First-principles data

Crystal	Space group	Method	Result
Ba2Pd6Si	R-3m, no. 166	DFT (r2SCAN)	formation energy per atom -0.62 eV per atom
Ag2CuSbSe4	I-42m	r²SCAN+rVV10	magnetic moment 0.00 μB per atom